the Fe-Ir-Ni compound Fe2Ir5Ni2 [C2/m] was studied in r²SCAN (remark: not the ground state), where its closest atom–atom distance equals 2.584 Å. Within LDA, TaWS2Te2 [P3m1] (remark: doubtful: the average over energy may be far from the value at the Fermi level itself, and can even change the other way) is found to have a D(E) averaged from about 0.4 eV below to about 0.4 eV above E_F of 0.499 states/eV per atom. A neutral selenium vacancy (site 2 of 7) in HfSn3SSe7 [P3m1] (36-atom cell, from the pure elements) was studied in rev-vdW-DF2 (remark: doubtful), where its formation energy equals 3.50 eV. Within GGA-PBEsol, Hf substituting for Nb in Cr2TaNbC4 [R-3m] (1 in 4) (remark: doubtful: the cells may differ in a second way, such as a distortion that only some of them made, so their differences needn't come from the stated change) is found to have a net magnetic moment of the simulation cell (spin only) of 4.252 μ_B. The (110) surface of LaAgZn2 [Fm-3m] (7.2 Å film) was studied in r²SCAN+SOC, where its surface energy γ equals 0.89 J/m². A neutral germanium vacancy (site 2 of 3) in Ge3BiGaTe6 [Cm] (33-atom cell, from the pure elements) was studied in r²SCAN+rVV10, where its formation energy equals 0.79 eV. Within DD-RSH-CAM, a neutral scandium-on-aluminum antisite in scandium gallium aluminum nitride (ScGa2AlN4) [P-4m2] (32-atom cell) is found to have a calculated largest E_g near the Fermi energy of 4.041 eV and a calculated gap between the highest occupied and lowest unoccupied levels of 4.041 eV. Within LDA+U, magnesium at the lithium position (site 1 of 3) in lithium neptunium oxide (Li3NpO4) [Fmmm] (1 in 12) is found to have a net magnetic moment of the simulation cell (spin only) of 9 μ_B and a max. atomic spin moment m_s of 2.428 μ_B. Within BEEF-vdW, a thin (10-10)-oriented layer of Au-Ga compound AuGa (about 10 Å thick) is found to have a work function φ of 4.40 eV. Within r²SCAN, the (010) surface plane of calcium titanium nitride (CaTi2N3) [Immm] (4.1 Å film) is found to have a work function φ of 2.18 eV. Ge substituting for C (site 3 of 3) in KHgC3N3S3 [P21/m] (1 in 12) was studied in r²SCAN, where its a equals 11.33 Å, its length of lattice vector b equals 4.054 Å, its lattice parameter c equals 11.78 Å, its average distance from the dopant site to its nearest neighbor equals 1.657 Å and its change in cell volume per atom equals 2.307 %. Within r²SCAN+rVV10, the La-Cu-Zn-Al compound La2CuZn4Al3 [P-4m2] is found to have a D(E) averaged from about 0.4 eV below to about 0.4 eV above E_F of 0.454 states/eV per atom.